Calculated properties

## NbW6Mo [Cmmm], Ta-for-Nb substitution, 1-in-4 replacement
vdW-DF2 results
density of states within about 0.4 eV of the Fermi energy: 0.443 states/eV per atom

## Zr3NbCo8 [Cm]
HSE06 hybrid DFT results
density of states within about 0.4 eV of the Fermi energy: 0.836 states/eV per atom

## Y6SbP2Se3 [P-1], Cl substituting for P, 1 in 6
vdW-DF-C09 results
density of states within about 0.4 eV of the Fermi energy: 0.365 states/eV per atom

## Hf5Ti2C7 [P-1], neutral C self-interstitial, 42-atom host supercell
r²SCAN+SOC results
density of states within about 0.4 eV of the Fermi energy: 0.149 states/eV per atom

## Y8SnSb3Te4 [R-3m], neutral Sb monovacancy, 32-atom host supercell
r²SCAN+SOC results
density of states within about 0.4 eV of the Fermi energy: 0.398 states/eV per atom

## Ca2PdAuAl2Ge2 [Pm]
rev-vdW-DF2 results
density of states within about 0.4 eV of the Fermi energy: 0.324 states/eV per atom

## Ca2MgPt4Al3 [P-4m2], neutral Pt monovacancy (site 3 of 3), 40-atom host supercell
rev-vdW-DF2 results
density of states within about 0.4 eV of the Fermi energy: 0.436 states/eV per atom

## TiTaAl4 [I-4m2], Sn-for-Al substitution (next to 8 Al and 4 Ti), 1-in-16 replacement
HSE06 hybrid DFT results
density of states within about 0.4 eV of the Fermi energy: 0.398 states/eV per atom